Calculations on tetragonal uranium nickel arsenide (UNiAs2) [P4/nmm] with DFT (r2SCAN) (remark: not the ground state; doubtful: it includes the strain energy of another functional's geometry) yield an energy of formation of -0.7 eV/atom.
With DFT (r2SCAN), we obtain for HfRh4In2Si [P4/mmm] (-2% biaxial strain in the (001) plane) a strain normal to the (001) plane of 2.574 %.
Calculations on orthorhombic francium potassium bromide (Fr3KBr4) [Cmmm] (-1.5% uniaxial strain along [010]) with DFT (PBEsol) yield a mean electron mass of 0.33 m_e.
Calculations on tetragonal cobalt platinum silicide (CoPtSi) [P4/nmm] (-0.75% uniaxial strain along [001]) with DFT (PBEsol) yield a volume of 12 Å³/atom.
With vdW-DF3-opt1, we obtain for monoclinic SrRu2GeAs [Cm] (remark: doubtful: it includes the strain energy of another functional's geometry) an energy of formation of -0.6 eV/atom.
Calculations on tetragonal IrMn intermetallic [P4/mmm] (+1.5% biaxial strain in the (001) plane, other dimensions held) with DFT (LDA) yield a net moment of 0.0 μB/atom.
With DFT (PBEsol), we obtain for orthorhombic Ga2STe2 [Imm2] (-0.75% biaxial strain in the (100) plane) (remark: doubtful: two programs disagree under PBEsol) a hole mass (harmonic mean over directions) of 0.251 m_e.
With WC, we obtain for ilmenite nickel titanium trioxide (remark: not the ground state) a largest spin moment on one atom of 1.514 μB. In experiments on it, the ordered moment is 2.2 μB (trigonal, for Ni, 4.2 K).